Relaxed structures from a DFT study of the reaction O-H* + O-Zr(OH)3* → (O)2Zr(OH)2* + H2O (condensation; following O-H* + ZrCl4 → O-ZrCl3* + HCl and then O-ZrCl3* + H2O → O-ZrCl2(OH)* + HCl and then O-ZrCl2(OH)* + H2O → O-ZrCl(OH)2* + HCl and then O-ZrCl(OH)2* + H2O → O-Zr(OH)3* + HCl; the grafted Zr is bonded to two O and one OH of the surface) on hydroxylated monoclinic HfO2(-111), with 2.3 terminal OH and 2.3 bridging OH per nm²

They can include metastable forms and reference structures, such as a clean host or a free molecule. Learned potentials proposed many of the starting structures, and made any amorphous part.

A slab (H12Hf36O80Zr), relaxed in r2SCAN+rVV10 with the first 45 atoms held:
129
Lattice="11.8704 0 0 -4.9449 11.0328 0 0 0 27.5" pbc="T T F"
H 5.751 0.775 6.004
H 0.148 4.439 6
H 6.411 8.122 6.001
O 6.536 0.742 6.556
O 0.933 4.409 6.553
O 7.196 8.091 6.554
H 7.313 2.317 6.789
H 1.708 5.995 6.787
H -3.897 9.674 6.787
O 7.827 3.063 7.194
O 2.221 6.74 7.193
O -3.384 10.418 7.194
O 10.59 0.437 7.717
O 4.985 4.115 7.717
O -0.62 7.793 7.717
O 4.18 0.523 7.891
O -1.425 4.201 7.891
O 4.84 7.878 7.891
O 1.743 1.992 8.309
Hf 9.5 2.307 8.263
O 8.008 5.67 8.308
Hf 3.895 5.984 8.263
O 2.403 9.348 8.307
Hf -1.71 9.662 8.263
Hf 6.26 0.164 8.485
O 8.253 0.694 8.528
Hf 3.756 2.563 8.468
Hf 0.655 3.841 8.484
O 2.648 4.372 8.528
Hf -1.849 6.241 8.467
Hf 6.92 7.519 8.484
O -2.957 8.05 8.527
Hf 4.416 9.918 8.467
Hf 0.508 0.409 8.787
Hf 6.774 4.087 8.787
Hf 1.168 7.764 8.787
O 5.817 2.116 9.188
O 0.213 5.793 9.187
O 6.478 9.47 9.187
O -0.556 2.245 9.378
O 5.71 5.923 9.378
O 0.104 9.6 9.378
O 8.502 3.201 9.728
O 2.897 6.879 9.728
O -2.708 10.556 9.728
O 3.706 2.785 10.447
O -1.895 6.454 10.431
O 4.353 10.131 10.433
O 6.614 0.155 10.794
O 1.028 3.831 10.804
O 7.269 7.502 10.77
O 0.202 0.305 10.938
O 6.468 3.976 10.945
O 0.873 7.653 10.942
Hf 5.472 1.991 11.326
Hf -0.098 5.651 11.298
Hf 6.143 9.328 11.289
Hf -0.262 2.289 11.543
Hf 5.996 5.957 11.547
Hf 0.403 9.632 11.524
O 4.219 0.405 11.612
O -1.383 4.098 11.575
O 4.875 7.769 11.6
O 9.626 1.688 11.7
Hf 8.515 3.508 11.739
O 4.028 5.355 11.724
O -1.578 9.037 11.686
Hf -2.71 10.848 11.741
Hf 2.904 7.18 11.77
Hf 8.357 0.112 11.992
Hf 2.785 3.776 12.042
Hf -2.851 7.476 11.97
O 8.029 5.487 12.336
O 1.778 1.793 12.36
O 2.43 9.156 12.382
O 7.24 1.957 12.524
O 1.639 5.628 12.534
O -3.993 9.29 12.481
O -1.055 6.675 12.847
O 5.194 10.348 12.847
O 4.54 2.917 12.923
O 0.417 9.93 13.55
O -0.232 2.621 13.556
O 5.995 6.275 13.571
O 8.854 3.587 13.892
O -2.474 10.838 13.871
O 3.181 7.244 13.95
O 8.011 0.002 14.111
O -3.18 7.348 14.069
O 2.445 3.664 14.154
Hf 1.463 1.677 14.504
Hf 7.738 5.395 14.491
Hf 2.102 9.094 14.596
Hf 7.694 2.001 14.731
O 6.238 8.759 14.748
O 0.007 5.105 14.759
Hf 1.993 5.633 14.821
Hf -1.114 6.894 14.807
Hf -3.66 9.279 14.791
Hf 5.144 10.581 14.808
O 6.522 3.808 14.861
Hf -0.672 10.751 14.941
O 0.23 0.102 15
O 5.66 1.403 15.014
Hf 4.487 3.247 14.984
Hf -1.226 3.502 15.038
Hf 4.994 7.166 15.038
O 0.891 7.488 15.046
O 9.743 1.581 15.234
O 4.068 5.297 15.428
O -1.571 8.931 15.379
O 3.245 1.543 15.526
O -2.336 5.365 15.575
O 3.905 9.05 15.613
O 0.428 2.72 16.1
O 6.676 6.388 16.103
O 0.931 10.204 16.178
H 0.95 3.466 16.502
H 7.194 7.131 16.51
O 1.716 5.014 16.741
O 7.966 8.688 16.723
O 7.663 1.77 16.757
O 4.933 2.902 17.104
Zr 6.004 1.023 17.203
H 2.503 4.939 17.288
H -3.116 8.661 17.271
H 5.384 3.643 17.525
O 5.902 0.608 19.097
H 5.805 0.395 20.021

A slab (H12Hf36O80Zr), relaxed in r2SCAN+rVV10 with the first 45 atoms held:
129
Lattice="11.8704 0 0 -4.9449 11.0328 0 0 0 27.5" pbc="T T F"
H 5.751 0.775 6.004
H 0.148 4.439 6
H 6.411 8.122 6.001
O 6.536 0.742 6.556
O 0.933 4.409 6.553
O 7.196 8.091 6.554
H 7.313 2.317 6.789
H 1.708 5.995 6.787
H -3.897 9.674 6.787
O 7.827 3.063 7.194
O 2.221 6.74 7.193
O -3.384 10.418 7.194
O 10.59 0.437 7.717
O 4.985 4.115 7.717
O -0.62 7.793 7.717
O 4.18 0.523 7.891
O -1.425 4.201 7.891
O 4.84 7.878 7.891
O 1.743 1.992 8.309
Hf 9.5 2.307 8.263
O 8.008 5.67 8.308
Hf 3.895 5.984 8.263
O 2.403 9.348 8.307
Hf -1.71 9.662 8.263
Hf 6.26 0.164 8.485
O 8.253 0.694 8.528
Hf 3.756 2.563 8.468
Hf 0.655 3.841 8.484
O 2.648 4.372 8.528
Hf -1.849 6.241 8.467
Hf 6.92 7.519 8.484
O -2.957 8.05 8.527
Hf 4.416 9.918 8.467
Hf 0.508 0.409 8.787
Hf 6.774 4.087 8.787
Hf 1.168 7.764 8.787
O 5.817 2.116 9.188
O 0.213 5.793 9.187
O 6.478 9.47 9.187
O -0.556 2.245 9.378
O 5.71 5.923 9.378
O 0.104 9.6 9.378
O 8.502 3.201 9.728
O 2.897 6.879 9.728
O -2.708 10.556 9.728
O 3.698 2.757 10.433
O -1.907 6.448 10.432
O 4.361 10.126 10.435
O 6.613 0.152 10.793
O 1.005 3.822 10.784
O 7.275 7.506 10.789
O 0.204 0.298 10.936
O 6.471 3.974 10.94
O 0.863 7.659 10.94
Hf 5.495 1.972 11.294
Hf -0.116 5.655 11.293
Hf 6.151 9.334 11.295
Hf -0.273 2.275 11.543
Hf 6 5.954 11.545
O 4.226 0.41 11.621
O -1.385 4.09 11.61
O 4.889 7.767 11.614
Hf 0.392 9.636 11.577
O 9.62 1.682 11.679
O 4.024 5.355 11.672
Hf 2.907 7.173 11.744
O -1.582 9.036 11.691
Hf 8.508 3.493 11.753
Hf -2.693 10.849 11.752
Hf 8.357 0.12 11.994
Hf 2.754 3.798 11.971
Hf -2.849 7.473 11.985
O 2.44 9.151 12.34
O 1.766 1.786 12.354
O 8.037 5.469 12.354
O 7.228 1.95 12.526
O 1.631 5.635 12.488
O -3.967 9.315 12.506
O 4.552 2.99 12.843
O -1.06 6.675 12.841
O 5.208 10.359 12.844
O -0.283 2.548 13.57
O 5.987 6.205 13.576
O 0.393 9.893 13.614
O 8.796 3.525 13.928
O 3.212 7.191 13.911
O 2.419 3.677 14.049
O -2.384 10.889 13.96
O -3.184 7.33 14.08
O 3.084 11.016 14.098
Hf 1.453 1.691 14.498
Hf 7.738 5.359 14.509
Hf 2.141 9.015 14.485
O -0.01 5.055 14.736
O 6.267 8.737 14.727
Hf 7.603 1.935 14.83
Hf 4.49 3.228 14.793
Hf 1.983 5.597 14.792
Hf -1.108 6.875 14.804
Hf -3.618 9.276 14.804
Hf 5.16 10.562 14.804
O 5.587 1.375 14.851
O 0.245 0.091 14.992
Hf -1.265 3.464 15.042
O 6.504 3.771 14.988
Hf 5.012 7.145 15.036
O 0.905 7.421 14.971
Hf -0.636 10.8 15.135
O 9.674 1.552 15.362
O 4.058 5.241 15.41
O -1.546 8.887 15.409
O 3.21 1.756 15.563
O -2.342 5.336 15.575
O 3.944 9.005 15.575
O 0.409 2.711 16.101
O 6.686 6.387 16.103
O 1.217 9.94 16.085
H 0.928 3.463 16.494
H 7.201 7.135 16.505
O 1.7 5.005 16.724
O 7.961 8.709 16.736
O 7.402 1.59 16.844
O 4.34 0.28 17.349
H 3.749 1.046 17.339
H 2.5 4.971 17.254
H -3.117 8.682 17.279
Zr 6.402 0.153 17.567
O 2.128 10.451 19.242
H 2.818 10.368 19.897

A slab (H12Hf36O80Zr), relaxed in r2SCAN+rVV10 with the first 45 atoms held:
129
Lattice="11.8704 0 0 -4.9449 11.0328 0 0 0 27.5" pbc="T T F"
H 5.751 0.775 6.004
H 0.148 4.439 6
H 6.411 8.122 6.001
O 6.536 0.742 6.556
O 0.933 4.409 6.553
O 7.196 8.091 6.554
H 7.313 2.317 6.789
H 1.708 5.995 6.787
H -3.897 9.674 6.787
O 7.827 3.063 7.194
O 2.221 6.74 7.193
O -3.384 10.418 7.194
O 10.59 0.437 7.717
O 4.985 4.115 7.717
O -0.62 7.793 7.717
O 4.18 0.523 7.891
O -1.425 4.201 7.891
O 4.84 7.878 7.891
O 1.743 1.992 8.309
Hf 9.5 2.307 8.263
O 8.008 5.67 8.308
Hf 3.895 5.984 8.263
O 2.403 9.348 8.307
Hf -1.71 9.662 8.263
Hf 6.26 0.164 8.485
O 8.253 0.694 8.528
Hf 3.756 2.563 8.468
Hf 0.655 3.841 8.484
O 2.648 4.372 8.528
Hf -1.849 6.241 8.467
Hf 6.92 7.519 8.484
O -2.957 8.05 8.527
Hf 4.416 9.918 8.467
Hf 0.508 0.409 8.787
Hf 6.774 4.087 8.787
Hf 1.168 7.764 8.787
O 5.817 2.116 9.188
O 0.213 5.793 9.187
O 6.478 9.47 9.187
O -0.556 2.245 9.378
O 5.71 5.923 9.378
O 0.104 9.6 9.378
O 8.502 3.201 9.728
O 2.897 6.879 9.728
O -2.708 10.556 9.728
O 3.708 2.777 10.448
O -1.897 6.455 10.428
O 4.352 10.125 10.431
O 6.609 0.159 10.805
O 1.029 3.829 10.8
O 7.27 7.498 10.77
O 0.202 0.302 10.935
O 6.468 3.973 10.942
O 0.87 7.663 10.945
Hf 5.475 1.989 11.328
Hf -0.098 5.654 11.292
Hf 6.147 9.325 11.284
Hf -0.265 2.287 11.531
Hf 5.994 5.954 11.544
O 4.218 0.404 11.618
O -1.385 4.098 11.559
O 4.879 7.767 11.605
Hf 0.397 9.64 11.576
O 9.624 1.688 11.692
Hf 8.517 3.508 11.732
O 4.026 5.356 11.708
O -1.578 9.031 11.693
Hf -2.701 10.838 11.743
Hf 2.9 7.186 11.764
Hf 8.359 0.112 11.984
Hf 2.784 3.787 12.027
Hf -2.851 7.469 11.966
O 8.029 5.479 12.333
O 1.774 1.781 12.353
O 2.425 9.164 12.377
O 7.242 1.96 12.536
O 1.634 5.642 12.515
O -3.986 9.289 12.478
O -1.061 6.663 12.841
O 5.202 10.348 12.833
O 4.557 2.927 12.929
O -0.248 2.634 13.541
O 5.99 6.242 13.571
O 0.387 9.925 13.624
O 8.864 3.584 13.888
O 3.195 7.22 13.935
O -2.454 10.813 13.906
O 8.039 0.007 14.099
O 2.432 3.704 14.106
O -3.189 7.327 14.062
Hf 1.435 1.683 14.464
Hf 7.736 5.381 14.487
Hf 2.105 9.088 14.58
Hf 7.735 2 14.726
O 6.246 8.738 14.707
O 0.01 5.093 14.758
Hf 1.993 5.633 14.808
Hf -1.112 6.874 14.8
Hf -3.668 9.254 14.782
Hf 5.153 10.564 14.79
O 6.529 3.781 14.87
O 0.231 0.09 14.983
Hf 4.477 3.264 14.968
Hf -1.223 3.504 15.043
Hf 4.993 7.16 15.032
O 0.894 7.469 15.031
O 5.68 1.343 15.079
Hf -0.756 10.709 15.095
O 9.754 1.575 15.241
O 3.217 1.649 15.392
O 4.068 5.285 15.441
O -1.581 8.861 15.393
O -2.337 5.349 15.578
O 3.942 9.027 15.593
O 0.434 2.716 16.091
O 6.679 6.38 16.102
O 1.201 10.136 16.153
H 0.963 3.469 16.477
H 7.196 7.12 16.513
O 1.724 4.989 16.732
O 7.945 8.714 16.726
O 7.67 1.837 16.768
Zr 6.036 0.919 17.056
O 4.976 2.841 17.134
O 4.039 0.103 17.255
H 2.526 4.914 17.257
H -3.128 8.716 17.264
H 3.351 0.77 17.372
H 5.566 3.561 17.394
